DFT (PBEsol) gives cobalt at a Σ = 17 (410)[001] symmetrical tilt boundary in an fcc copper bicrystal (solute coverage of one atom per 0.79 nm²) (remark: the same calculation in r2SCAN missed its lab check) a segregation energy at the most stable site, relative to a substitutional site in bulk Cu (negative = favorable segregation) of 0.19 eV.